Simulation summary

r2SCAN gives Al₃NiCo₂ (space group C2/m, no. 12) a volume of 12 Å^3/atom.

HSE06 gives Ag₂Au₄Ca (space group I4/mmm, no. 139) a mean density of states in a window of roughly ±0.2 eV centred on E_F of 0.267 states/eV per atom.

LDA gives Cs₂O₈IBr (space group I4̄m2, no. 119) a volume of 18 Å^3/atom.

LDA predicts that CdBa₂Se₂F₂ (space group P4̄m2, no. 115) (remark: doubtful: it includes the strain energy of another functional's geometry) has an E_f of -2.5 eV per atom.